DFT results

* Pb₃MgSe₄ (space group R-3m, #166), +1.5% strain applied along the [1-100] axis: PET-OMAD-S (machine-learned potential) energy relative to the unstrained structure 0.835 meV atom⁻¹, uniaxial stress σ (positive in tension) 0.672 GPa
* Cd4HgS4Te (space group Cm), +1.6% biaxial strain in the (001) plane: r²SCAN energy relative to the unstrained structure 2.308 meV atom⁻¹, half-trace of the in-plane stress tensor (compression negative) 0.914 GPa
* gamma-MoNi₃, +2.4% equibiaxial strain in (010), other strain components zero: PET-OMat-S (machine-learned potential) energy relative to the unstrained structure 20.64 meV atom⁻¹, half-trace of the in-plane stress tensor (compression negative) 11.02 GPa
* In4NAs3 (space group P3m1), +2% uniaxial strain along [0001]: SevenNet-l3i5 (machine-learned potential) energy relative to the unstrained structure 2.898 meV atom⁻¹, uniaxial stress σ (positive in tension) 1.825 GPa
* CsCl-type PdAl, -0.5% strain applied along the [111] axis: MACE-MPA-0 (machine-learned potential) energy relative to the unstrained structure 0.227 meV atom⁻¹, uniaxial stress σ (positive in tension) -1.018 GPa
* cadmium diarsenide (space group I4₁22, #98), -1.6% isotropic strain within the (100) plane: PET-OMAD-S (machine-learned potential) energy relative to the unstrained structure 1.860 meV atom⁻¹, half-trace of the in-plane stress tensor (compression negative) -0.738 GPa
* MnAl₂TiO₆ (space group R3, #146), -0.5% isotropic strain within the (0001) plane: rigid-ion Morse (force field) (remark: not the ground state) energy relative to the unstrained structure 0.697 meV atom⁻¹, half-trace of the in-plane stress tensor (compression negative) -2.333 GPa
* Li₂ZnTi₃O₈ (space group P2₁3, #198), -0.8% isotropic strain within the (001) plane: PET-MAD-S 1.6 (machine-learned potential) energy relative to the unstrained structure 0.728 meV atom⁻¹, half-trace of the in-plane stress tensor (compression negative) -1.445 GPa
* Sn₂GeSeTe₂ (space group P3m1, #156), -1% isotropic strain within the (0001) plane: PBEsol energy relative to the unstrained structure 1.422 meV atom⁻¹, half-trace of the in-plane stress tensor (compression negative) -0.790 GPa
* CuScSeTe (space group R3m, #160), uniaxial ε_[11-20] = -4.5%, ε_⊥ = 0: MACE-MPA-0 (machine-learned potential) energy relative to the unstrained structure 12.85 meV atom⁻¹, uniaxial stress σ (positive in tension) -3.321 GPa
* Ta₅Rh (space group Cmmm, #65), +2% strain applied along the [100] axis: r²SCAN energy relative to the unstrained structure 3.193 meV atom⁻¹, uniaxial stress σ (positive in tension) 3.101 GPa
* yttrium orthoaluminate (space group Pnma, #62), +2% isotropic strain within the (100) plane: PET-OMat-S (machine-learned potential) energy relative to the unstrained structure 9.238 meV atom⁻¹, half-trace of the in-plane stress tensor (compression negative) 6.915 GPa
* KH₂PO₃Se (space group Cm, #8), under +2.4% shear between [100] and [010]: PBEsol energy relative to the unstrained structure 0.623 meV atom⁻¹, shear stress component 0.560 GPa
* Sc6Ru4FeCo (space group P4/mmm), +2% uniaxial strain along [100]: CHGNet 0.3.0 (machine-learned potential) energy relative to the unstrained structure 1.055 meV atom⁻¹, uniaxial stress σ (positive in tension) 1.067 GPa
* Ga₂Al₈P₄Sb₅As (space group C2, #5), +2% equibiaxial strain in (001), other strain components zero: CHGNet 0.3.0 (machine-learned potential) energy relative to the unstrained structure 7.072 meV atom⁻¹, half-trace of the in-plane stress tensor (compression negative) 2.171 GPa
* MgSn₅Se₆ (space group C2/m, #12), under +5.4% shear between [100] and [010]: SOGGA energy relative to the unstrained structure 7.037 meV atom⁻¹, shear stress component 1.636 GPa
* MgAg₂TeSe₄ (space group Imma, #74), +1% equibiaxial strain in (010), other strain components zero: SevenNet-0 (machine-learned potential) energy relative to the unstrained structure 1.570 meV atom⁻¹, half-trace of the in-plane stress tensor (compression negative) 1.059 GPa
* Zn₂LaBiO₆ (space group R-3, #148), under +1.8% shear between [11-20] and [1-100]: r²SCAN energy relative to the unstrained structure 0.843 meV atom⁻¹, shear stress component 1.049 GPa
* Cs4Tl4Te4SeS (space group P-1), -0.75% biaxial strain in the (001) plane: r²SCAN energy relative to the unstrained structure 0.363 meV atom⁻¹, half-trace of the in-plane stress tensor (compression negative) -0.163 GPa
* MgCd3Te4 (space group I-42m), +1.5% biaxial strain in the (110) plane, other dimensions held: PET-OMat-S (machine-learned potential) energy relative to the unstrained structure 3.963 meV atom⁻¹, half-trace of the in-plane stress tensor (compression negative) 1.123 GPa
* Ca₂CuGe₂ (space group C2/m, #12), -0.5% strain applied along the [100] axis: PET-OMat-S (machine-learned potential) energy relative to the unstrained structure 0.134 meV atom⁻¹, uniaxial stress σ (positive in tension) -0.394 GPa
* FeCoNi₂ (space group Pmm2, #25), under +1.5% shear between [001] and [100]: MACE-MPA-0 (machine-learned potential) energy relative to the unstrained structure 1.027 meV atom⁻¹, shear stress component 1.956 GPa
* GeAs₂Te₄ (space group R-3m, #166), +1% equibiaxial strain in (0001), other strain components zero: r2SCAN+rVV10 energy relative to the unstrained structure 1.974 meV atom⁻¹, half-trace of the in-plane stress tensor (compression negative) 1.142 GPa
* Fe₃Sn₂ (space group R-3m, #166), +3% equibiaxial strain in (0001), other strain components zero: MACE-MPA-0 (machine-learned potential) energy relative to the unstrained structure 16.50 meV atom⁻¹, half-trace of the in-plane stress tensor (compression negative) 4.874 GPa
* MgCdZn₂O₄ (space group R3m, #160), +3% equibiaxial strain in (11-20), other strain components zero: PBEsol energy relative to the unstrained structure 19.16 meV atom⁻¹, half-trace of the in-plane stress tensor (compression negative) 7.761 GPa
* BAlN₂ (space group Pca2₁, #29), -1.5% isotropic strain within the (001) plane: PET-OMAD-S (machine-learned potential) energy relative to the unstrained structure 6.511 meV atom⁻¹, half-trace of the in-plane stress tensor (compression negative) -9.034 GPa
* Sn₆S₅ (space group C2/m, #12), +0.8% strain applied along the [001] axis: CHGNet 0.3.0 (machine-learned potential) (remark: doubtful: it relaxed to a cell whose proportions differ from the given one's by over 8%) energy relative to the unstrained structure 0.011 meV atom⁻¹, uniaxial stress σ (positive in tension) -0.004 GPa
* CuAg₇ (space group Fm-3m, #225), -1% isotropic strain within the (100) plane: EAM (force field) energy relative to the unstrained structure 1.617 meV atom⁻¹, half-trace of the in-plane stress tensor (compression negative) -1.578 GPa
* cinnabar (mercury sulfide), +0.75% isotropic strain within the (11-20) plane: r2SCAN+D3(BJ) energy relative to the unstrained structure 0.366 meV atom⁻¹, half-trace of the in-plane stress tensor (compression negative) 0.372 GPa
* Zr6CN4O (space group C2), +3% biaxial strain in the (001) plane: PET-OMat-S (machine-learned potential) energy relative to the unstrained structure 24.99 meV atom⁻¹, half-trace of the in-plane stress tensor (compression negative) 10.71 GPa
* Sr2Au3Ag4 (space group Fmmm), -1.5% uniaxial strain along [001]: MACE-MPA-0 (machine-learned potential) energy relative to the unstrained structure 1.190 meV atom⁻¹, uniaxial stress σ (positive in tension) -1.143 GPa
* AuAgPd2In2 (space group P3m1), +1% biaxial strain in the (0001) plane: PET-OMat-S (machine-learned potential) energy relative to the unstrained structure 2.081 meV atom⁻¹, half-trace of the in-plane stress tensor (compression negative) 1.830 GPa